Relaxed structures from a DFT study of the gas-phase oxidative addition Cu(acac) + SiH2Cl2 → CuH(SiHCl2)(acac); acac: acetylacetonate

They can include metastable forms and fragments. Learned potentials proposed many of the starting structures.

A free molecule (5 C, 2 Cl, 1 Cu, 9 H, 2 O and 1 Si atoms, triplet), relaxed in ωB97X-D3(BJ):
20
pbc="F F F"
Cu -0.129 0.705 -1.999
C 1.512 2.229 1.532
H 2.565 2.032 1.275
H 1.342 1.994 2.59
H 1.328 3.3 1.357
C 0.631 1.426 0.611
O 0.771 1.667 -0.63
C -0.271 0.487 1.151
H -0.282 0.367 2.234
C -1.164 -0.301 0.411
C -2.064 -1.277 1.124
H -1.733 -2.296 0.868
H -3.094 -1.161 0.756
H -2.037 -1.152 2.214
O -1.303 -0.299 -0.864
Cl 2.47 -1.631 -3.607
Si 0.883 -1.607 -2.302
H -0.168 -2.495 -2.846
Cl 1.495 -2.42 -0.508
H -0.752 0.432 -3.369

The reactants' complex (5 C, 2 Cl, 1 Cu, 9 H, 2 O and 1 Si atoms, singlet), relaxed in ωB97X-D3(BJ):
20
pbc="F F F"
Cu -1.128 0.555 2.072
C -1.901 -2.971 -0.07
H -1.693 -3.682 0.745
H -2.993 -2.852 -0.125
H -1.526 -3.381 -1.016
C -1.283 -1.637 0.284
O -1.709 -1.118 1.351
C -0.294 -1.107 -0.605
H -0.068 -1.718 -1.479
C 0.414 0.083 -0.498
C 1.422 0.468 -1.548
H 1.139 1.435 -1.993
H 1.497 -0.286 -2.341
H 2.409 0.6 -1.079
O 0.249 0.909 0.486
Cl -0.245 2.523 2.643
Si 1.065 2.629 0.919
H 0.453 3.137 -0.321
H 2.34 1.9 1.037
Cl 1.853 4.513 1.539
